Computed values

## Ni substituting for Si at the coincidence interface of tetragonal WSi2(110) with Ti-terminated TiN(111), one solute atom per 0.71 nm², matched at 4:9 surface cells, rotated by 0.2°, TiN strained by 1.2% and 0.4%
DFT-PBEsol results
remark: not checked against measurements; an idealized interface, with no sites tried inside the TiN
lowest segregation energy, referenced to a substitutional site in bulk WSi2 (negative values favour segregation): -0.32 eV

## substitutional Ta on Si sites at the (112)[1-10] symmetric tilt grain boundary of C11b-WSi2, area per solute atom of 0.82 nm²
RPBE results
remark: not checked against measurements; the solute relaxes over 1 Å off that site
lowest segregation energy, referenced to a substitutional site in bulk WSi2 (negative values favour segregation): -2.29 eV